First-principles data

Q: What does HSEsol give for orthorhombic MoLuN₃ in No. 40?
A: The calculated minimum direct band gap is 2.433 eV.

Q: What does HSE give for NiAgPb4 in P4/mmm?
A: The minimum optical phonon frequency ω_min at the Γ point (imaginary modes negative) is 22.27 cm^-1.

Q: What does r²SCAN give for rhombohedral Al₃In₂P₂Sb₃ in No. 160 (at 2 GPa)?
A: The lattice parameter a is 4.233 angstrom, the lattice parameter c is 52.12 angstrom, the D_calc is 4.544 g/cm3, the average nearest-neighbor distance ⟨d_NN⟩ is 2.545 angstrom, the shortest Sb nearest-neighbour distance is 2.612 angstrom and the maximum first-shell bond length around antimony is 2.774 angstrom.

Task: estimate the r2SCAN+rVV10 result for Ti4InO2S in P-6m2 (remark: doubtful: the average over energy may be far from the value at the Fermi level itself, and can even change the other way).
Answer: N(E) within ~0.2 eV of E_F 0.640 states/eV per atom

Task: estimate the AM05 result for trigonal Ti₄TaCN₄ in No. 156 (remark: doubtful: the run may have ended in a false, metastable or unconverged electronic or spin state).
Answer: N(E) within ~0.2 eV of E_F 0.837 states/eV per atom, degree of spin polarisation around E_F 5.41 % and largest local spin magnetic moment μ_spin 0.126 μB

Task: estimate the SCAN+rVV10 result for orthorhombic AuKS in No. 62 (remark: doubtful: it includes the strain energy of another functional's geometry).
Answer: E_f -0.89 eV per atom

Q: What does GGA-PBEsol give for trigonal BiSrKBr₆ in No. 149?
A: The E_f is -1.57 eV per atom.

Q: What does r²SCAN give for triclinic AuAgRbKCs₂P₂ in No. 1 (remark: doubtful)?
A: The CBM effective mass is 0.36 mₑ.